First-principles data

Formula & Symmetry & Case & Functional & Remark & Result \\
\hline
Ga2Al3As5 & C2 & - & PET-OMAD-S (machine-learned potential) & - & volume 22.9 Å3/atom \\
HgS₂Te₂Zn₃ & No. 8 & - & PET-OMAD-S (machine-learned potential) & - & transverse elastic wave velocity in the polycrystal 1.954 km/s; θ_D^el 223.2 K \\
FePO & P21/c & - & HSE06 & - & magnetization M 0.33 Bohr magnetons per atom \\
Fr2K2OBrCl & I4mm & - & LDA & doubtful & harmonic mean of the directional hole effective masses 1.511 m_0 \\
Te₆TiZr & No. 6 & - & rVV10 & - & density of states within about 0.2 eV of the Fermi energy 0.330 states/eV per atom \\
SrThBr6 & R-3 & +2% biaxial strain in the (0001) plane & GGA-PBEsol & - & volume 37.4 Å3/atom \\
Au₂Cs₂Se₃TeZn₂ & No. 8 & - & PET-MAD-S 1.6 (machine-learned potential) & - & G_Hill 9.42 GPa; VRH-averaged elastic modulus E 24.47 GPa; maximum zone-centre vibrational frequency of the computational cell 217.8 cm^-1; excess enthalpy over a mechanical mixture of Cmme CsAuZnSe₂ and Cmme CsAuZnTe₂ 3.787 meV per atom; ν_VRH 0.299; polycrystalline longitudinal sound velocity 2.296 km/s \\
Cd₃Mg₃Se₂Te₄ & No. 156 & +1% biaxial strain in the (0001) plane & GGA-PBEsol & without LO-TO splitting & highest optical phonon frequency at Γ 294 cm^-1 \\
Al₅As₃In₂Sb₄ & No. 160 & - & GAM & - & volume 29.9 Å3/atom \\
CHfSbTi & No. 187 & - & GGA-PBEsol & - & enthalpy of formation -0.79 eV atom⁻¹ \\
K₂MgSnTe₄ & No. 121 & - & GGA-PBEsol & without LO-TO splitting & highest optical phonon frequency at Γ 246 cm^-1 \\
Sn₄TaV₃ & No. 38 & - & r2SCAN+SOC & doubtful: it includes the strain energy of another functional's geometry & enthalpy of formation 0.02 eV atom⁻¹ \\
CoGeIrTi & No. 119 & - & SG4 & - & G_Hill 76.69 GPa; VRH-averaged elastic modulus E 207.7 GPa; second-order elastic constant C11 291.5 GPa; second-order elastic constant C12 233.1 GPa; second-order elastic constant C13 180.3 GPa; second-order elastic constant C33 363.2 GPa \\
AuHfZnZr & No. 99 & - & GGA-PBEsol & - & enthalpy of formation -0.36 eV atom⁻¹ \\
Cd₂MgSe₂Te & No. 8 & - & WC & - & volume 30.2 Å3/atom \\
K₂Na₂SSe & No. 99 & - & r²SCAN & - & maximum zone-centre vibrational frequency of the computational cell 238.1 cm^-1 \\